ZrSi2 [Cmcm], Ni migration by the interstitial mechanism, axes c < a < b
functional: r2SCAN
Q_Bader(Ni), lowest-energy state: -1.17 e
magnetic moment of Ni in the lowest-energy state: 0 μ_B
defect relaxation volume in the ground state: 8.4 Å3
minimum Ni-Si distance in the ground state: 2.22 Å